Calculated properties

PBE gives monoclinic HfO2 [P21/c] a calculated band gap of 4.04 eV. In the lab, it shows a band gap of 6.0 eV (monoclinic, approximate).

PBEsol gives Li$_{2}$La$_{2}$Ti$_{3}$S$_{10}$ [I4/mmm] (at a pressure of 4 GPa) a calculated band gap of 0.00 eV.

PBEsol gives ordered Zr$_{0.5}$Ti$_{0.5}$N [P$\bar{6}$m2] (+1.5% equibiaxial strain in (0001)) a calculated band gap of 0.00 eV.

HSEsol predicts that cubic perovskite KMnF3 [Pm-3m] has a calculated band gap of 4.93 eV.

PBE predicts that GeSi5N8 [R-3m] (+2.4% biaxial strain in the (0001) plane, other dimensions held) has a calculated band gap of 2.04 eV.

GLLB-SC gives ZrO2 [P42/nmc] a calculated band gap of 7.20 eV. Measurements on it find a band gap of 5.8 eV (tetragonal).

HSEsol gives Pb$_{3}$ZrNb$_{2}$O$_{9}$ [Cm] a calculated band gap of 0.00 eV.

LDA gives ScZnInO4 [R3m] (+1% biaxial strain in the (0001) plane) a calculated band gap of 1.81 eV.

PBE0@PBE predicts that LaLuO$_{2}$S [P3m1] has a calculated band gap of 4.73 eV.

HSE06 gives Na$_{5}$MnO$_{5}$ [C2/c] (treated as non-magnetic) a calculated band gap of 1.64 eV.

r²SCAN gives LaCuAl$_{3}$ [I4mm] a calculated band gap of 0.00 eV.

GW (G0W0 from PBEsol) predicts that 4H-SiC [P63mc] (+4.5% biaxial strain in the (0001) plane, other dimensions held) has a calculated band gap of 2.68 eV. In experiments on unstrained SiC (4H, P63mc), the band gap is 3.2 eV (300 K).

GLLB-SC gives MgHgIn$_{4}$S$_{8}$ [F$\bar{4}$3m] a calculated band gap of 2.01 eV.

mBJ gives Sr2BiTaO6 [Pmm2] a calculated band gap of 2.74 eV.

GW (G0W0 from PBE) gives MgCd$_{2}$S$_{2}$Se [P3m1] (-2.4% equibiaxial strain in (11$\bar{2}$0)) a calculated band gap of 1.96 eV.

HSE06@PBE gives Sr$_{2}$Pb$_{2}$O$_{3}$S [Fmm2] (-0.8% equibiaxial strain in (001)) a calculated band gap of 1.41 eV.

PBE gives In$_{2}$AlAs$_{2}$Sb [Imm2] (-1.2% equibiaxial strain in (010)) a calculated band gap of 0.00 eV.

LDA predicts that AsSI (arsenic sulfoiodide) [Pnma] (+2% biaxial (001) strain at constant perpendicular cell length) has a calculated band gap of 1.24 eV.

HSEsol gives a sheet of WZrS$_{4}$ (at the lattice parameters of WMoS$_{4}$) a calculated band gap of 0.00 eV.

HSEsol predicts that SnPtS$_{4}$ [P$\bar{3}$m1] has a calculated band gap of 1.18 eV.

GW (G0W0 from PBE) predicts that cubic cesium tin bromide has a calculated band gap of 0.83 eV.

HSE03 gives In$_{3}$As$_{2}$Sb [P3m1] a calculated band gap of 0.00 eV.

PBEsol predicts that MgAg$_{6}$ [I4/mmm] ([100] axis strained uniaxially by +0.5%) has a calculated band gap of 0.00 eV.

PBE predicts that SrAl$_{2}$TiO$_{6}$ [P4/mmm] has a calculated band gap of 0.39 eV.